Computed values

Formula  Space group  Case  Method  Remark  Result
SrVSi2O7  Cmcm  S substituting for O (site 4 of 4), 1 in 28  r2SCAN+rVV10  doubtful: it includes the strain energy of another functional's geometry  substitution energy E_sub 4.1 eV
Cs2 Fe4 P3 Sb1  Amm2, No. 38  -  GGA-PBEsol  -  Sb–neighbour distance averaged over the 4 closest atoms 2.470 angstrom
As1 Ba3 Na3 Sb2  P6̄2m, No. 189  -  MS0  -  formation enthalpy -0.9 eV per atom
Cu2 Nb1 Zn3  P4/mmm, No. 123  (110) slab, 8.0 Å thick layer  GGA-PBEsol  -  N(E) within ~0.2 eV of E_F 0.455 states/eV per atom
Au1 Ni4 Ti1  F4̄3m, No. 216  neutral V_Ti, 24-site supercell  r2SCAN-L  -  N(E) within ~0.4 eV of E_F 1.054 states/eV per atom
InAlN2  Pna21  -  PET-OMat-S (machine-learned potential)  -  volume 13 A^3/atom
F6 In1 Mo1 Zn1  P312, No. 149  neutral V_F, 27-site supercell  DD-RSH-CAM  -  theoretical ε(lowest unoccupied) − ε(highest occupied) 3.238 eV; total spin moment m_s of the cell 10 Bohr magnetons; largest local spin magnetic moment μ_spin 2.179 Bohr magnetons
MoPd7  Fmmm  Cu substituting for Pd (next to 2 Mo and 10 Pd), 1 in 28  r²SCAN  -  a-axis length 5.518 angstrom; length of lattice vector b 5.520 angstrom; unit-cell parameter c 15.56 angstrom; mean distance between the dopant and its 12 nearest neighbours 2.729 angstrom; atomic volume change ΔΩ/Ω_0 -0.591 %
Ag2LiPO4  I-4  -  GGA-PBEsol  doubtful: the cell is unstable against strain in DFT  single-crystal elastic constant C11 100.3 GPa; single-crystal elastic constant C12 105.2 GPa; single-crystal elastic constant C13 68.82 GPa; single-crystal elastic constant C33 88.18 GPa; single-crystal elastic constant C44 -1.00 GPa
Ga3 Ge2 Y3 Zn1  P31m, No. 157  neutral V_Y, 27-atom simulation cell, with respect to the elemental phases  HSE  doubtful: it includes the strain energy of another functional's geometry  formation energy E_f 2.5 eV
Fe2 Pd1 Zr5  I4/mcm, No. 140  Mo_Fe, 1 out of 8  r²SCAN  -  a-axis length 7.304 angstrom; unit-cell parameter c 11.26 angstrom; mean distance between the dopant and its 9 nearest neighbours 2.808 angstrom; atomic volume change ΔΩ/Ω_0 1.120 %
Be1 Se2 Te1 Zn2  P3m1, No. 156  (112̄0) slab, 6.0 Å thick layer  HSE12s  -  theoretical E_g^dir 2.873 eV
Al3 Co1 Cu2  P3m1, No. 156  (112̄0) slab, 8.2 Å thick layer  GGA-PBEsol  -  magnetic moment 0.1 μ_B/atom
Ni4 Ta1 Zr1  F4̄3m, No. 216  -  r²SCAN  -  volume 13 A^3/atom
Ti3 V1  Cmcm, No. 63  (010) slab, 8.4 Å thick layer  GGA-PBEsol  -  WF 4.1 eV
B2 Ba1 Mg1 O5  C2, No. 5  -  DSH  -  theoretical widest gap in the density of states around E_F 8.509 eV; theoretical ε(lowest unoccupied) − ε(highest occupied) 8.509 eV
Ti3Nb2C4  C2/m  (001) surface, 6.5 Å film  DFT-LDA  -  N(E) within ~0.2 eV of E_F 0.803 states/eV per atom
Hf8 Sn1  I4/mmm, No. 139  (100) slab, 18.9 Å thick layer  r²SCAN  doubtful: it includes the strain energy of another functional's geometry  γ_surf 2.2 J m⁻²
Ge4 Si5 Sn3  Pm, No. 6  As_Ge (next to 2 Ge and 2 Si), 1 out of 8  HSE  -  N(E) within ~0.4 eV of E_F 0.115 states/eV per atom
Ni11 Si1 Y1  C2/m, No. 12  neutral Y_Ni (next to 12 Ni, 1 Si and 1 Y), 26-site supercell  DFT-LDA  -  N(E) within ~0.4 eV of E_F 1.239 states/eV per atom; total spin moment m_s of the cell 0.024 Bohr magnetons; largest local spin magnetic moment μ_spin 0.002 Bohr magnetons
K2PbSn2Se4  C2/m  (010) surface, 6.2 Å film  DFT-LDA  doubtful: it includes the strain energy of another functional's geometry  γ_surf 0.5 J m⁻²
In3BN4  P63mc  C substituting for N (site 1 of 2), 1 in 16  r²SCAN  -  theoretical ε(lowest unoccupied) − ε(highest occupied) 0.000 eV
As2 Gd1 Ni4  P4₂/mnm, No. 136  -  HSE  -  N(E) within ~0.4 eV of E_F 0.448 states/eV per atom; spin polarisation near the Fermi level -24.63 %; largest local spin magnetic moment μ_spin 7.087 Bohr magnetons
Te4 V1  P4/mcc, No. 124  (100) slab, 19.1 Å thick layer  GGA-PBEsol  doubtful: the cells may differ in a second way, such as a distortion that only some of them made, so their differences needn't come from the stated change  γ_surf 0.2 J m⁻²